Calculated properties

Formula, Space group, Case, Theory, Remark, Result
gaseous Nb(NtBu)H3⁺, -, "doublet, rearranged, cation of: (tert-butylimido)trihydridoniobium", ωB97X-D3(BJ), -, ZPVE 4.117 eV
"stepped silicon (001)-(2×1) surface, rebonded SB edge structure, all other surface sites capped by H", -, "reaction SiHCl3(g) → SiHCl2* + Cl* (dissociative adsorption; SiHCl2 goes to the Ge atom and Cl to the Si atom) at two neighbouring rebonded atoms at a step's foot (bare Si and bare Ge), 4.73 nm² slab cell", RPBE//r2SCAN+rVV10, not checked against measurements, adsorption energy of the reactant before it reacts (negative values mean binding) 0.26 eV; reaction energy relative to the separated reactants -1.60 eV
CaPt₅, P6/mmm, crystal structure from r2SCAN, r²SCAN, -, ballistic conductance per unit area across the (0001) plane 0.722 ×10¹⁵ S/m²; ballistic conductance per unit area across the (10-10) plane 0.514 ×10¹⁵ S/m²; ballistic conductance per unit area across the (11-20) plane 0.525 ×10¹⁵ S/m²; ballistic conductance per unit area across the (10-11) plane 0.706 ×10¹⁵ S/m²
vacant O site in amorphous In–Ga–Zn oxide (In:Ga:Zn = 2:1:2), -, 161-atom model no. 6, r²SCAN, a learned potential made the glass; not checked against measurements; the RPA puts such levels lower in energy, "(+2/0) charge transition level below the conduction band minimum, between the most stable site of each charge state -0.60 eV"
gas-phase dissociation ZnMe(OMe) → ZnMe + OCH3, -, -, ωB97M-V//ωB97X-D3(BJ), not checked against measurements, BDE(0 K) 3.67 eV
a free-standing (001) film of 16 cation layers cut from rutile (P42/mnm) TiO2, -, bare, r2SCAN+rVV10, not checked against measurements, "surface stress fxx (x along the 4.58 Å cell edge, tensile > 0) 1.03 N/m; surface stress component perpendicular to the 4.58 Å axis (positive in tension) 1.03 N/m; shear surface stress along the 4.58 Å cell edge (absolute value) 0.01 N/m"
OH-terminated α-cristobalite SiO₂(101) bearing 4.9 single Si–OH groups per square nanometer, -, "surface O atom (bonded to H and Si, and to Al of the adsorbate; donating an H bond to O; level with the adsorbate-free surface's top heavy atom) beside intact adsorbed Al(OMe)3, surface coverage 0.61 nm⁻²", PBEsol ΔSCF on r2SCAN+rVV10 geometries, "its lab check passed, but had no case like this", "O 1s BE (vs. E_vac of the adsorbate-free surface, one-point calibration to experiment) 539.89 eV; O 1s binding energy shift relative to the substrate peak 1.95 eV"
α-Al₂O₃, -, "As_O defect, charge state +5, off-site As (interstitial–vacancy-like), free-carrier scattering neglected, defect concentration 1×10²⁰ cm⁻³, directionally averaged", r2SCAN + T-matrix and Boltzmann transport, this method missed its lab check on dopants that give free carriers; the defect's scattering is probably a little low, lattice contribution to the thermal conductivity at 200 K 30.4 W m⁻¹ K⁻¹; lattice contribution to the thermal conductivity at 400 K 17.3 W m⁻¹ K⁻¹; lattice contribution to the thermal conductivity at 600 K 12.8 W m⁻¹ K⁻¹
AlN, P6₃mc, "In substituting for Al at an IDB*-type inversion domain boundary on (10-10), in the q = 0 charge state", r²SCAN, not checked against measurements, "E_seg at the site nearest the fault plane, negative for binding 0.087 eV; E_seg at the most stable site near the fault, negative for binding -0.007 eV"
gas-phase ligand exchange between Co(CH₂CHCH₂)(CO)₃ and Al(CH₃)₂Cl to form CoCl(CO)₃ and Al(CH₂CHCH₂)(CH₃)₂, -, -, ωB97X-D3(BJ), -, entropy of reaction at 298 K and 1 bar 41.6 J/(mol K); zero-point energy correction to the reaction enthalpy -10.6 kJ/mol
La on Hf's site in a stack of amorphous HfO2 and amorphous SiO2 between TiN(001) electrodes with 1.7 more O per nm², -, "2.9 Å from the electrode surface plane at interface 1 (a-HfO₂), coordinated by 1 N + 6 O, 8.6×10¹³ cm⁻²", HSE, one site in one model; includes a wider rearrangement of the stack; only its sign was checked against measurements, "ΔΦB,n (> 0 when the effective work function increases) -0.09 eV"
Mo3Al, Pm-3n, interstitial C, r2SCAN + defect scattering theory, not checked against measurements, "residual resistivity increase per at.% of defects, dilute limit 21.3 μΩ cm per at.%"